{"compound": "gas-phase reaction CoCp(CO) + Si(OH)(CH3)(OSiH3)2 → CoH(OSi(CH3)(OSiH3)2)Cp(CO)", "system": "second reactant: a molecular model of a silanol beside a methyl; surface modeled: a low-k organosilicate", "method": "ωB97M-V//ωB97X-D3(BJ)", "remark": "not checked against measurements", "ΔH of reaction at 298 K [kJ/mol]": 10.9, "reaction free energy ΔG at 100 °C and 1 bar [kJ/mol]": 95.5, "reaction free energy ΔG at 200 °C and 1 bar [kJ/mol]": 118.8, "reaction free energy ΔG at 300 °C and 1 bar [kJ/mol]": 142.1, "reaction free energy ΔG at 400 °C and 1 bar [kJ/mol]": 165.3}
{"compound": "amorphous SiO2 surface bearing 4.1 OH groups per nm²", "system": "reaction OH* + CF3C2H4SH → C3H4F3S* + H2O, 1.45 nm² of surface per supercell", "method": "r2SCAN+rVV10", "remark": "not checked against measurements; one patch of a glass that a learned potential made; the slab has a lower form", "reaction energy before product desorption, relative to the separated reactants [eV]": 0.13, "ΔE_r for non-interacting reactants going to non-interacting products [eV]": 0.35, "desorption energy of the gaseous by-product [eV]": 0.22}
{"compound": "thermal ALD of WSi2 on Si-terminated tetragonal WSi2(112) from WF6, then SiCl4, then H2", "system": "doses: 10 Pa for 2 s then 100 Pa for 10 s then 100 Pa for 10 s, with 5 s purges", "method": "a mean-field microkinetic model on rev-vdW-DF2 (worse than guessing on published processes)", "remark": "this model missed its lab check; some by-products' volatility is assumed; saturation is unsure, as dense layers rebuild the surface; no growth of WSi2; that may be false, as this functional puts deposition too far uphill; not yet steady", "net Si gain per ALD cycle at a substrate temperature of 100 °C [atoms/nm²]": 0.00, "net W gain per ALD cycle at a substrate temperature of 100 °C [atoms/nm²]": 0.00, "net Si gain per ALD cycle at a substrate temperature of 200 °C [atoms/nm²]": 0.00, "net W gain per ALD cycle at a substrate temperature of 200 °C [atoms/nm²]": 0.0060}
{"compound": "the reaction cyclo[C(O)CCHCHCCHCHCH2]* → CCHCHCCHCHCH2CO* on Rh(211)", "method": "harmonic transition-state theory on rev-vdW-DF2", "remark": "this method missed its lab check on barriers", "log₁₀ of the forward rate constant k_f (s⁻¹) at 200 °C": 10.0, "log₁₀ of the forward rate constant k_f (s⁻¹) at 300 °C": 10.6, "log₁₀ of the forward rate constant k_f (s⁻¹) at 400 °C": 11.0, "lg(k_rev/s⁻¹) at 300 °C": 0.8}
{"compound": "gaseous IrO2Cl2", "system": "name: dichlorodioxoiridium", "method": "binary-encounter-Bethe (BEB) theory on Hartree-Fock orbitals with an ωB97M-V threshold", "remark": "not checked against measurements; its ionization threshold is unsure; Hartree-Fock's electronic state may differ from DFT's", "total electron-impact ionization cross section Q_ion(12 eV) [Å²]": 0.105, "total electron-impact ionization cross section Q_ion(15 eV) [Å²]": 0.974, "total electron-impact ionization cross section Q_ion(20 eV) [Å²]": 3.34, "total electron-impact ionization cross section Q_ion(30 eV) [Å²]": 7.30, "total electron-impact ionization cross section Q_ion(50 eV) [Å²]": 11.0, "total electron-impact ionization cross section Q_ion(70 eV) [Å²]": 12.0}
{"compound": "a-Si3N4 with 4.3 NH2/nm² and 4.3 NH/nm²", "system": "reaction N-H* + Hf(NEtMe)4 → N-Hf(NEtMe)3* + HNEtMe (Hf(NEtMe)4 = tetrakis(ethylmethylamido)hafnium) at a full inhibitor layer of acetylacetone (enol) (bound by Hacac + NH2* → C5H7O2* + NH3; 3.4 per nm²), less one molecule per cell,, surface cell area 1.16 nm², p = 10 Pa", "method": "transition-state theory on HSE06-D3(BJ)//r2SCAN+rVV10", "remark": "not checked against measurements; from a constrained structure, not a true saddle; its edge-sharing tetrahedra may be unusually reactive; one patch of a glass that a learned potential made; the slab has a lower form; with estimated vibrations", "log10 of the reaction probability per surface collision at 250 °C": -26.6}
{"compound": "H interstitial defect in amorphous InGaZnO4", "system": "mean over 8 sites in a 1 Ga + 1 Zn environment", "method": "hybrid DFT (HSE06)", "remark": "a learned potential made the glass; probably too shallow; leaves out levels buried in the valence band", "ε_occ(H) − E_CBM, q = -1 [eV]": -2.02}
{"compound": "freestanding TiO2 thin film with (001) surfaces and 5 cation layers derived from the orthorhombic α-PbO2-type structure (Pbcn)", "system": "indices defined for lattice constants 4.5, 5.5, 4.9 Å, nothing adsorbed", "method": "r2SCAN+rVV10", "remark": "not checked against measurements", "mean Bader charge of the cations in cation layer 1, counted inward from the surface and averaged over the two faces [e]": 2.29, "mean Bader charge of the cations in cation layer 2, counted inward from the surface and averaged over the two faces [e]": 2.35, "mean Bader charge of the cations in cation layer 3, counted inward from the surface and averaged over the two faces [e]": 2.34}
{"compound": "[Cu(NCS)(H2O)5]⁺(aq)", "system": "octahedral, doublet, ligand bound by 1 N; ligand, in any protonation state: thiocyanate", "method": "B3LYP-D4/C-PCM with 12 explicit outer waters", "avg. d(Cu–N_ligand) [angstrom]": 1.941, "average Cu–OH₂ bond length [angstrom]": 2.209, "number of solute–H···OH₂ hydrogen bonds to the outer waters": 10, "number of hydrogen bonds accepted from outer-sphere water molecules": 7}
{"compound": "gaseous WOF", "system": "name: fluorooxotungsten", "method": "B2GP-PLYP-D3(BJ)//ωB97X-D3(BJ)", "remark": "not checked against measurements", "vertical IP [eV]": 9.38, "adiabatic ionization potential [eV]": 8.68, "vertical electron affinity EA_v [eV]": 1.73}
{"compound": "an O vacancy with added H near the interface of amorphous Al2O3 on amorphous In3GaZn2O8", "system": "5.2 Å into the amorphous Al2O3 from interface 1", "method": "hybrid DFT (HSE06)", "remark": "one site in one model; one charge is only metastable; the passivant doesn't stay bonded at the defect; includes a wider rearrangement of the stack; this method missed its lab check", "trap energy E_T − E_V for the +3/+1 transition, with respect to the a-In3GaZn2O8 valence band [eV]": 2.94}
{"compound": "clean Ge(100)-p(2×2) with buckled dimers", "system": "surface Ge atom (bonded to 4 Ge, and to Hf of the adsorbate; 1.7 Å below the adsorbate-free surface's top heavy atom) beside the adsorbed product of the step HfCl4 → HfCl3* + Cl*, θ = 0.78 nm⁻²", "method": "HSE06 ΔSCF on r2SCAN+rVV10 geometries", "remark": "its lab check passed, but had no case like this; a 3p hole stands in for the 3d one; the product may have lower forms", "Ge 3d5/2 BE (vs. E_vac of the adsorbate-free surface, one-point calibration to experiment) [eV]": 33.85, "Ge 3d5/2 core-level shift with respect to the substrate line [eV]": 0.03}
{"compound": "Ru(0001) at zero adsorbate coverage", "system": "etch step NF3(g) → F (on 2 Ru) + 2 F (each on 3 Ru) + N (on 1 Ru) (NF3 breaking its N-F bond), periodic surface cell, 1.01 nm² in area", "method": "r2SCAN+rVV10", "remark": "not checked against measurements", "activation barrier relative to the adsorbed state [eV]": 0.01, "relative energy of the transition state, with the separated reactants as zero [eV]": -0.62, "reverse reaction barrier [eV]": 6.74, "overall activation energy, taken as the largest climb from any state to a later one [eV]": 0.01}
{"compound": "fluorinated monoclinic HfO2(-111), with 18.3 F per nm²", "system": "surface F atom (bonded to 2 Hf; 0.1 Å above the adsorbate-free surface's top heavy atom; one of 2 alike) beside reacted F2 (split into 2 × F (on Hf)), coverage 0.76 per nm²", "method": "r2SCAN ΔSCF on r2SCAN+rVV10 geometries", "remark": "its lab check passed, but had no case like this; the surface is metastable, as it has a lower form; other products may be lower", "F 1s BE (vs. E_vac of the adsorbate-free surface, one-point calibration to experiment) [eV]": 693.33}
{"compound": "parallel bilayer of HfSe2 on ZrSe2 with its upper layer shifted 5/12 of the cell's long diagonal from AbC CaB stacking", "system": "sites lettered from the bottom, anions in capitals, strained to a common lattice, AbC AbC is at 1/3", "method": "r2SCAN+rVV10", "remark": "not checked against measurements", "energy difference ΔE from the AbC AbC configuration [meV per unit cell]": 12.83, "interlayer spacing d (between the facing atomic planes) [angstrom]": 3.176, "electrostatic potential offset between vacuum plateaus (top minus bottom) [mV]": 36.4}
{"compound": "gas-phase reaction Al(CH3CH(CH3)O)(CH3)2 + B(OH)(OSiH3)2 → Al(OB(OSiH3)2)(CH3CH(CH3)O)(CH3) + CH4", "system": "second reactant: a molecular model of boron's hydroxyl; surface modeled: silica", "method": "ωB97M-V//ωB97X-D3(BJ)", "remark": "not checked against measurements", "Δ‡H at 298 K (singlet PES, referenced to separated reactants) [kJ/mol]": -14.2}
{"compound": "amorphous phase of In-Ga-Zn-O with 4:1:1 cation stoichiometry", "system": "O atom (bonded to 3 In and 1 Zn; 2.46 Å from the defect) at an O vacancy holding two H (charge +2; as one H on metal and a hydroxyl; the missing O was bonded to 3 In and 1 Ga; nearest metals In at 2.2 Å, In at 2.2 Å, In at 2.3 Å, Ga at 2.4 Å and In at 3.1 Å)", "method": "DFT (r2SCAN)", "remark": "not checked against measurements; a learned potential made the glass; without the cell's charged background, about 0.2 eV higher per unit of positive charge; with the core hole its sign may differ", "initial-state chemical shift of the O 1s binding energy from its mean in the defect-free film [eV]": 0.28, "defect-induced initial-state shift in the O 1s binding energy of the same atom [eV]": 0.05}
{"compound": "the third transition state in the aqueous cleavage of the Si-N bond of Si(NH2)3-N(SiH3)2 (a cluster model of silicon nitride) by H3PO4 with H3O⁺", "system": "3 further explicit waters, etchant at 1 mol/L, its parts already together, associative path; at this point: Si-O forms", "method": "ωB97M-V/SMD//B3LYP-D4", "Si–N(leaving group) Wiberg bond index": 0.78, "intrinsic atomic orbital partial charge on the central silicon atom [e]": 1.75, "charge of the departing N atom in the intrinsic atomic orbital basis [e]": -1.33, "Si-O WBO (bond being formed)": 0.05}
{"compound": "amorphous Ta2O5 surface bearing 4.7 OH groups per nm²", "system": "reaction MoCl5 → MoCl4* + Cl* at a full inhibitor layer of acetic acid (bound by AcOH + OH* → C2H3O2* + H2O; 3.9 per nm²), surface cell area 1.27 nm², p = 10 Pa", "method": "transition-state theory on HSE06-D3(BJ)//r2SCAN+rVV10", "remark": "not checked against measurements; a lower path may exist; from a constrained structure, not a true saddle; one patch of a glass that a learned potential made; the product can fall back, so it assumes a further step that takes 1 s; the reference layer relaxed to a lower form; the slab has a lower form; the top may be a constrained point on the way into the layer; with estimated vibrations", "log10 of the net rate per site in s⁻¹ at 250 °C, ignoring competing reactions": -4.6, "log10 of the net rate per site in s⁻¹ at 400 °C, ignoring competing reactions": -6.0, "log10 of the net rate per site in s⁻¹ at 550 °C, ignoring competing reactions": -7.3}
{"compound": "Ca-doped polar orthorhombic ZrO2 (Pca2₁) with Ca on 3.12% of cation sites and charge-compensating vacancies on 1.56% of O sites", "system": "ε = -1% (biaxial), (001) film, Zr31CaO63 SQS supercell, uniform P reversal, oxygen moving across the cation planes via a Pbcm structure", "method": "DFT-LDA", "remark": "not checked against measurements", "polarization switching barrier [meV per formula unit]": 137.9, "energy of the switched state relative to the initial state, with the dopant sites unchanged [meV per formula unit]": -0.1, "spontaneous polarization P_s (half the switched charge along c) [μC cm⁻²]": 65.4}
{"compound": "decomposition of SiCl3CH3* to CH3* + SiCl3* on the Si-terminated (10-11) facet of hexagonal-phase MoSi2", "method": "r2SCAN+rVV10//rev-vdW-DF2", "remark": "not checked against measurements", "ΔE_rxn (species adsorbed separately) [eV]": -0.29}
{"compound": "Si cluster model SiH2(OH)-SiH2OH undergoing Si-Si oxidation by aqueous peroxyacetic acid", "system": "microsolvated by 3 additional waters, etchant at 1 mol L⁻¹, alternative to the lowest-energy path found, oxidation in a single step", "method": "LC-ωPBE-D3(BJ)/SMD//B3LYP-D4", "remark": "this method missed its lab check", "Gibbs energy of activation at 25 °C taken as the largest increase from the reactants or any preceding minimum [kJ/mol]": 87.0}
{"compound": "WC-type TaN", "system": "Re-on-Ta substitution", "method": "RPBE", "remark": "not checked against measurements", "defect relaxation volume [Å^3]": -2.3, "strain derivative of the formation energy under tensile biaxial strain in the (001) plane [meV/%]": 56, "∂E_form/∂ε for [100] uniaxial loading with free lateral relaxation, tensile strain positive [meV/%]": 20}
{"compound": "amorphous InZnO_x (In/Zn = 1/3)", "system": "Zn atom (bonded to 4 O at 1.93 to 1.98 Å), quenched structure 4, no defects", "method": "DFT (r2SCAN)", "remark": "such values missed their lab check; a learned potential made the glass", "⁶⁷Zn NQCC (C_Q) [MHz]": 17.1, "quadrupolar asymmetry parameter η_Q": 0.74}